Computed values

crystal & symmetry & case & method & remark & result & lab value \\
\hline
Ti$_{4}$AgZn & P4/mmm, tetragonal & - & SCAN+rVV10 & - & volume 16.3 Å³/atom & - \\
Ti$_{5}$Cu$_{2}$Ni & I4/mmm, tetragonal & - & WC & doubtful: it includes the strain energy of another functional's geometry & energy of mixing from Ti5Ni3 and Ti5Cu3 in the Im-3m structure 5.967 meV/atom & - \\
Fr4RbBr5 & Immm & - & DFT (r2SCAN) & - & volume 50.0 Å³/atom & - \\
Pd$_{4}$AgZn$_{5}$ & P4/mmm, tetragonal & - & DFT-PBEsol & - & lattice constant a 2.870 Å; lattice constant c 17.05 Å & - \\
chalcopyrite CuInS$_{2}$ & - & thallium at the indium position (Tl$_\text{In}$), Tl doping level: 25% & HISS & - & calculated widest gap near the Fermi level 1.509 eV; calculated gap between filled and empty levels 1.509 eV & undoped CuInS2 (chalcopyrite, I-42d): band gap 1.5 eV (298 K) \\
Hf$_{3}$ZrTi$_{2}$Ge$_{3}$ & Amm2, orthorhombic & - & MACE-MPA-0 (machine-learned potential) & - & bulk modulus 146 GPa & - \\
Ag$_{2}$CoAlS$_{4}$ & C2, monoclinic & - & DFT (r2SCAN) & - & density of states within about 0.4 eV of the Fermi level 0.497 states/eV per atom; spin polarisation near the Fermi level 9.24 %; largest spin moment on one atom 2.369 μB & - \\
Mg$_{2}$Au$_{4}$AgZn & P4/mmm, tetragonal & neutral silver-on-gold antisite defect (Ag$_\text{Au}$), 32-atom supercell, elemental reference states & DFT (r2SCAN) & - & defect formation energy 0.44 eV & - \\
GaAl$_{4}$N$_{5}$ & Immm, orthorhombic & (001) surface plane, 21.7 Å slab & DFT (LDA) & - & calculated band gap 1.27 eV & - \\
Rb$_{2}$PuCl$_{6}$ & P$\bar{3}$m1, trigonal & (10$\bar{1}$0) surface plane, 18.8 Å slab & DFT-PBEsol & - & calculated band gap 0.30 eV & - \\
SrLa$_{7}$ & Immm, orthorhombic & (100) surface plane, 9.2 Å slab & HISS & - & calculated band gap 0.00 eV & - \\
BeCdSSe & P3m1, trigonal & - & PET-OMAD-S (machine-learned potential) & - & lowest optical phonon at the zone centre (negative if imaginary) 75.51 cm⁻¹ & - \\
MoAl4 & Cm & Bi substituting for Al (site 1 of 7), 8.33% Bi & optPBE-vdW & - & density of states within about 0.4 eV of the Fermi level 0.318 states/eV per atom & - \\
MoIr$_{3}$ & P6$_{3}$/mmc, hexagonal & lead at the molybdenum position (Pb$_\text{Mo}$), 1 of 6 replaced & LAK & doubtful: it includes the strain energy of another functional's geometry & substitution energy 3.38 eV & - \\
bixbyite In$_{2}$O$_{3}$ & Ia$\bar{3}$, cubic & strontium at the indium position (Sr$_\text{In}$) (site 2 of 2), 1 of 16 replaced & DFT-PBEsol & - & net spin moment of the cell 0.999 μB; largest spin moment on one atom 0.081 μB & - \\
HfNbSnS$_{6}$ & P312, trigonal & two-dimensional structure, 1 layer thick & HSEsol & - & calculated band gap 0.00 eV & - \\
ThCuAsO & P4/nmm & (100) surface, 3.9 Å film & DFT (r2SCAN) & - & electron affinity 3.65 eV & - \\
LaZrNbN$_{3}$ & P2$_{1}$/m, monoclinic & - & DFT (r2SCAN) & - & volume 13.4 Å³/atom & - \\
Mg3PtPd & Cmcm & (010) surface, 15.9 Å film & rev-vdW-DF2 & - & density of states within about 0.2 eV of the Fermi level 0.345 states/eV per atom & - \\
RaCoO$_{6}$At & P312, trigonal & (11$\bar{2}$0) surface plane, 5.2 Å slab & DFT-PBEsol & - & electron affinity 4.99 eV & - \\
Sr$_{3}$IrN$_{3}$ & P6$_{3}$/m, hexagonal & (0001) surface plane, 7.9 Å slab & DFT (r2SCAN) & - & mean distance to the nearest neighbour 2.192 Å; distance between the film's outermost nuclei 5.192 Å; shortest distance between two atoms 1.852 Å & - \\
Mg$_{2}$GeO$_{4}$ & Fd$\bar{3}$m, cubic & gold at the germanium position (Au$_\text{Ge}$), 1 of 8 replaced & MS-B86bl & - & net spin moment of the cell 3 μB; largest spin moment on one atom 1.046 μB & - \\
Sr$_{2}$Ca$_{2}$SnPb$_{3}$Te$_{8}$ & C2/m, monoclinic & - & PET-OMAD-S (machine-learned potential) & - & energy of formation -0.98 eV/atom & - \\
Sn$_{3}$P$_{4}$ & R$\bar{3}$m, rhombohedral & - & PET-MAD-S 1.6 (machine-learned potential) & - & volume 24.2 Å³/atom & - \\
CdHg$_{3}$Se$_{2}$Te$_{2}$ & R3m, rhombohedral & neutral mercury-site vacancy (V$_\text{Hg}$) (next to 4 Se), 32-atom supercell, elemental reference states & DFT (r2SCAN) & - & defect formation energy 1.78 eV & - \\
Cs4CaF5 & I4/m & (001) surface, 9.0 Å film & DFT-PBEsol & - & density of states within about 0.2 eV of the Fermi level 0.275 states/eV per atom & - \\
Hf4AlP & P4/mcc & Ti substituting for Hf, 1 in 16 & DFT (r2SCAN) & - & lattice constant a 6.520 Å; lattice constant c 5.267 Å; mean distance from the doped site to its 5 nearest neighbours 2.764 Å; change in volume per atom -0.928 % & - \\
Mg$_{2}$CuGa$_{8}$ & Cmmm, orthorhombic & cadmium at the gallium position (Cd$_\text{Ga}$) (site 1 of 3), 1 of 24 replaced & DFT-PBEsol & - & density of states within about 0.4 eV of the Fermi level 0.368 states/eV per atom & - \\
Ba$_{2}$AuZn$_{3}$ & Fmmm, orthorhombic & copper at the gold position (Cu$_\text{Au}$), 1 of 4 replaced & vdW-DF2 & doubtful: it includes the strain energy of another functional's geometry & substitution energy 1.24 eV & - \\
Cs$_{2}$HfBrI$_{5}$ & I4mm, tetragonal & - & DD-r²SCANH & - & calculated widest gap near the Fermi level 4.007 eV; calculated gap between filled and empty levels 4.007 eV & - \\
WSnS$_{4}$ & Pmmn, orthorhombic & two-dimensional structure, number of layers: 3 & rVV10 & - & cleavage energy 0.47 J/m2 & - \\
BaPdAs & - & film with its surfaces parallel to the (11$\bar{2}$0) planes, about 9 Å thick, with platinum in place of the outermost palladium & DFT (r2SCAN) & - & work function 3.38 eV & - \\